First-principles data

Within HSE06+BSE, CSe2 (space group P42/mnm) is found to have an exciton binding energy (lowest direct state) of 2.171 eV and an E_opt (first bright exciton) of 2.591 eV.

O8 Sn1 Ta3 (space group P2, monoclinic) (using the V3SnO8 cell parameters) was studied in r2SCAN, where its reflectance (589 nm) equals 27.15 %, its RI at 589 nm equals 2.252, its extinction coefficient κ (λ = 589 nm) equals 1.337, its RI at 193 nm equals 2.357 and its extinction coefficient κ (λ = 193 nm) equals 0.948.